At the ωB97X-D3(BJ) level, the protolytic elimination of HCl from TaH3Cl2 + H2 to form TaH4Cl in the gas phase shows a length of the newly formed Ta–H bond in the first product of 1.76 angstrom, a Mayer bond order of the first product's new tantalum–hydrogen bond of 0.97, a Hirshfeld partial charge on the Ta atom of the first product of 0.59 e, a new H–Cl bond length in the second product of 1.28 angstrom and a Mayer bond order (MBO) of the newly formed H–Cl bond in the second product of 0.99.
At the ωB97X-D3(BJ) level, the ligand-exchange pathway from TaH2(CH3O)3 + SiH4 to TaH3(CH3O)2 + SiH3OCH3 in the gas phase shows a length of the newly formed Ta–H bond in the first product of 1.77 angstrom, a Mayer bond order of the first product's new tantalum–hydrogen bond of 0.97, a Hirshfeld partial charge on the Ta atom of the first product of 0.59 e, a new Si–O bond length in the second product of 1.65 angstrom, a Mayer bond order (MBO) of the newly formed Si–O bond in the second product of 1.13 and a charge on the silicon centre in the second product by Hirshfeld partitioning of 0.38 e.